Simulation summary

Formula & Space group & System & Functional & Remark & Theoretical energy band gap [eV] & measured \\
\hline
Al1 Ga1 Se5 & #82 & - & HSE06 hybrid DFT & - & 2.45 & - \\
Ba1 Cu1 Se3 Y1 & #63 & -3% (001) biaxial strain & DFT-LDA & - & 0.74 & - \\
CuAl & Pm-3m & +2.4% biaxial strain in the (001) plane, other dimensions held & DFT (PBEsol) & - & 0.00 & unstrained CuAl (C2/m): band gap = 0 eV (metallic, no gap) \\
C3 Nb5 Ta1 & #8 & - & HISS & - & 0.00 & - \\
Pt1 S6 V1 Zr1 & #156 & - & HSEsol & - & 0.00 & - \\
Pt1 Si1 Sn2 Sr1 & #107 & - & HSE06 hybrid DFT & - & 0.00 & - \\
Bi2 Ca1 Mg1 N6 Zn2 & #1 & - & DFT-LDA & doubtful: the gap is so narrow that the bands may be crossed or inverted & 0.03 & - \\
Al4 Ir2 Pt1 & #166 & - & HSEsol & - & 0.00 & - \\